Calculated properties

Q: What does rVV10 give for Hf3S2Se3Te (Cm)?
A: The volume is 26.0 Å³ per atom.

Q: What does optB88-vdW give for a neutral V_Ti center in TiSi4TaC6 (#156) (48-atom host supercell)?
A: The density of states within about 0.4 eV of the Fermi level is 0.225 states/eV per atom.